Calculated properties

the cyclic fragment cyclo[C(CH3)(Si)CHCHCHCH] adsorbed at the Sc/Si-terminated (010) facet of ScSi, with c < a < b was studied in rev-vdW-DF2 (remark: some starts fell apart, so it may be short-lived), where its shortest Si-Si bond length at the adsorbate/surface interface equals 2.32 Å, its smallest bond length between Si of the adsorbate and Sc of the surface equals 2.73 Å, its smallest bond length between C of the adsorbate and Sc of the surface equals 2.79 Å, its longest carbon-carbon bond length in the adsorbate equals 1.54 Å and its intra-adsorbate C–Si bond length equals 2.01 Å. Within rev-vdW-DF2, atomic Si adsorbed on Si-terminated Mo3Si(110) precovered with 17.7 F per nm² (A = 1.35 nm²) (remark: the surface itself rearranges; the layer rearranges into a higher form than its reference, and a lower one may exist; an adsorbed state may be short-lived) is found to have a shortest Si-Si bond length at the adsorbate/surface interface of 2.36 Å and a smallest bond length between Si of the adsorbate and Mo of the surface of 2.44 Å. Co/Si-terminated CoSi2(110) with adsorbed SiH3SiH2SiH2 was studied in rev-vdW-DF2 (remark: a bond is so stretched that an adsorbate may be little more than its pieces; some starts fell apart, so it may be short-lived), where its shortest Si-Si bond length at the adsorbate/surface interface equals 2.34 Å, its smallest bond length between Si of the adsorbate and Co of the surface equals 2.35 Å, its smallest bond length between H of the adsorbate and Co of the surface equals 1.53 Å, its maximum Si–H bond distance in the adsorbate equals 1.89 Å and its longest silicon-silicon bond length in the adsorbate equals 2.47 Å. SiH2CH3 adsorbed on Si-terminated NiSi2(111) precovered with 5.2 CH2CHCH2 per nm² (1.15 nm² cell) was studied in rev-vdW-DF2 (remark: the surface itself rearranges; the layer has a lower arrangement that the search missed; the search may have missed a lower arrangement of the layer), where its shortest Si-Si bond length at the adsorbate/surface interface equals 2.43 Å, its maximum C–H bond distance in the adsorbate equals 1.10 Å, its intra-adsorbate C–Si bond length equals 1.89 Å and its maximum Si–H bond distance in the adsorbate equals 1.50 Å. SiH2Cl on Si-terminated NbSi2(10-12) with 3.9 preadsorbed N(CH3)2 per nm² (A = 1.53 nm²) was studied in rev-vdW-DF2, where its shortest Si-Si bond length at the adsorbate/surface interface equals 2.41 Å, its smallest bond length between Si of the adsorbate and Nb of the surface equals 2.60 Å, its smallest bond length between H of the adsorbate and Nb of the surface equals 1.85 Å, its maximum Si–H bond distance in the adsorbate equals 1.73 Å and its intra-adsorbate Si–Cl bond length equals 2.14 Å. Within rev-vdW-DF2, SiH3SiH2SiH2 on Si-terminated TaSi2(10-12) with 3.9 preadsorbed N(CH3)2 per nm² (A = 1.53 nm²) (remark: the surface itself rearranges; the layer rearranges into a higher form than its reference, and a lower one may exist; an adsorbed state may be short-lived) is found to have a shortest Si-Si bond length at the adsorbate/surface interface of 2.32 Å, a smallest bond length between Si of the adsorbate and Ta of the surface of 2.61 Å, a smallest bond length between H of the adsorbate and Ta of the surface of 1.85 Å, a maximum Si–H bond distance in the adsorbate of 1.81 Å and a longest silicon-silicon bond length in the adsorbate of 2.35 Å. SiHI2 adsorbed on Si-terminated C54-TiSi2(111) precovered with 3.9 (Cp) per nm² (A = 1.82 nm²) was studied in rev-vdW-DF2 (remark: the layer rearranges into a higher form than its reference, and a lower one may exist; an adsorbed state may be short-lived; the layer has a lower arrangement that the search missed), where its shortest Si-Si bond length at the adsorbate/surface interface equals 2.41 Å, its maximum I–Si bond distance in the adsorbate equals 2.51 Å and its intra-adsorbate Si–H bond length equals 1.50 Å.